Simulation summary

According to r²SCAN+rVV10, a ferroelectric Pca2_1 HfO2(001) film sandwiched between W(110) electrodes under short-circuit conditions (8 cation planes thick, bcc W strained to fit the film, abrupt single-domain model, polarization counted from cubic fluorite, with 1/2 H added for each outermost cation at its top interface, polarized away from the top interface, at the interface that the polarization points away from) (remark: not checked against measurements) has an areal density of Hf(film)–W(electrode) contacts of 25.5 per nm², a closest Hf(film)···W(electrode) contact of 2.92 Å and an avg. contact length, film Hf to electrode W of 3.42 Å.